Simulation summary

r²SCAN run on chalcopyrite MgSiP₂, phosphorus-site chlorine (ClP), on 1 of 32 sublattice sites finished: unit-cell parameter a = 5.717 angstrom, lattice constant c = 10.28 angstrom, change in average atomic volume = 0.713 %
HSE06 run on Zn3SSe2 [Cc], (010) surface, 5.9 Å film finished: nearest-neighbor distance averaged over all atoms = 2.331 angstrom, distance between the top and bottom atomic planes of the slab = 4.370 angstrom, smallest interatomic separation = 2.274 angstrom
MACE-MPA-0 (machine-learned potential) run on In4AlN5 [Cm], neutral In vacancy (site 2 of 4), 30-atom cell, from the pure elements finished: defect formation enthalpy ΔHf = 4.97 eV
PBEsol run on IrPTe [#198] finished: heat of formation = -0.55 eV per atom
HSE06 run on AuCs₅O₂Se [#123], gold-site platinum (PtAu), on 1 of 4 sublattice sites finished: computed energy of the lowest unoccupied state relative to the highest occupied state = 1.573 eV, net μ_spin per cell = 1 μ_B, highest spin moment of any atom = 0.554 μ_B
PBEsol run on PtRh, (10-11) film, approximately 9 Å thick, {533} in cubic notation finished: unit-cell parameter a = 2.719 angstrom, lattice constant b = 17.93 angstrom, nearest-neighbor distance averaged over all atoms = 2.651 angstrom, vertical distance between the top and bottom atoms = 8.569 angstrom
HISS+SOC run on ZnNiHfMg(110) [#216], 8.9 Å slab (remark: doubtful: it includes the strain energy of another functional's geometry) finished: surface energy = 1.55 J/m^2
PBEsol run on ZrSSe, sheet finished: unit-cell parameter a = 3.686 angstrom, nearest-neighbor distance averaged over all atoms = 2.588 angstrom, vertical distance between the top and bottom atoms = 3.021 angstrom, average distance d_avg from Zr to the 6 nearest atoms = 2.611 angstrom
WC run on AgScTe₂ [#10], neutral missing scandium atom (VSc) (site 1 of 2), supercell of 32 atoms finished: computed widest band gap in the vicinity of the Fermi level = 0.218 eV, computed energy of the lowest unoccupied state relative to the highest occupied state = 0.000 eV
HSE06 run on PtTeCl₂ [#11], platinum-site bismuth (BiPt), on 1 of 8 sublattice sites (remark: doubtful: it includes the strain energy of another functional's geometry) finished: substitution energy = 0.83 eV
HSE06 run on Cd₂Au₄Ca(100) [#139], 7.1 Å slab finished: computed energy gap = 0.00 eV
PBEsol run on LaIn2S4 [Cmmm] finished: heat of formation = -0.99 eV per atom
RS-DDH run on CsCrSe2 [R-3m] finished: computed widest band gap in the vicinity of the Fermi level = 1.670 eV, computed energy of the lowest unoccupied state relative to the highest occupied state = 1.670 eV, highest spin moment of any atom = 3.219 μ_B
PET-OMAD-S (machine-learned potential) run on Ga₄CuY₅ [#123] finished: elastic stiffness coefficient c44 = 48.33 GPa, Poisson's ratio (Voigt–Reuss–Hill average) = 0.298, longitudinal acoustic velocity (polycrystalline average) = 4.258 km s⁻¹, polycrystalline transverse sound velocity = 2.283 km s⁻¹, elastic Debye temperature θD = 272.5 K
r²SCAN run on Ga₃InS₄ [#160], neutral indium antisite on the sulfur site (InS) (site 2 of 4), 32-atom simulation cell, with respect to the elemental phases (remark: doubtful: it includes the strain energy of another functional's geometry) finished: defect formation enthalpy ΔHf = 3.29 eV
rVV10 run on Sn₂ZrHf₂Se₁₀ [#2], neutral zirconium antisite on the hafnium site (ZrHf), supercell of 30 atoms finished: average outward breathing displacement of the defect's nearest neighbours = 0.018 angstrom, maximum host-atom displacement Δr_max = 0.026 angstrom
HISS run on MgCoZn11 [P-1], neutral Zn vacancy (next to 1 Co, 2 Mg and 9 Zn), 26-atom cell finished: density of states within about 0.4 eV of the Fermi energy = 0.234 states/eV per atom
MACE-MPA-0 (machine-learned potential) run on InRu₃Zr₂ [#123], ruthenium-site gold (AuRu) (next to 6 Ru and 8 Zr), on 1 of 12 sublattice sites finished: substitution energy = 0.59 eV
r²SCAN run on Ca₆Ba(101̄0) [#148], 9.5 Å slab finished: density of states within about 0.2 eV of the Fermi energy = 1.534 states/eV per atom
PBEsol run on Ga₃Ti₂(110) [#83], 17.6 Å slab finished: work function φ = 3.82 eV
PBEsol+SOC run on Ir5Co [P-62m] (remark: not the ground state) finished: net magnetization = 0.21 μ_B/atom
PBEsol run on AlPdZr₂, (110) film, ca. 11 Å thick, outermost aluminum exchanged for indium finished: nearest-neighbor distance averaged over all atoms = 2.844 angstrom, vertical distance between the top and bottom atoms = 8.926 angstrom, nearest-neighbor distance between a substituted site and the rest of the film = 3.079 angstrom
r²SCAN run on ZnCoRuTa [#216], ruthenium-site iron (FeRu), on 1 of 8 sublattice sites finished: substitution energy = 1.06 eV
r2SCAN+D4 run on Al₂BaS₄(100) [#97], 15.3 Å slab finished: IP = 6.43 eV